Calculated properties

Q: What does r2SCAN+U give for brownmillerite AlFeCa2O5?
A: The C11 is 215 GPa, the C12 is 105 GPa, the C13 is 81.0 GPa, the C22 is 263 GPa, the C23 is 88.8 GPa and the C33 is 256 GPa.

Q: What does r²SCAN give for Zn7Ag3 (No. 12)?
A: The C44 is 50.9 GPa, the C55 is 17.8 GPa, the C66 is 47.8 GPa, the C15 is 11.6 GPa, the C25 is 5.0 GPa and the C35 is -16.3 GPa.